DFT results

[DFT (r2SCAN)] CrVO4-type InPO4 (Cmcm), Hg substituting for In, 1 in 8: total magnetic moment per cell = 1 μB, maximum site-projected spin moment = 0.193 μB
[DFT (r2SCAN)] SnTe₄Zr (#74), (110) surface plane, 11.2 Å thick: ⟨dNN⟩ = 2.818 Å, slab thickness between the outermost nuclei = 9.785 Å, minimum atomic pair distance r_min = 2.744 Å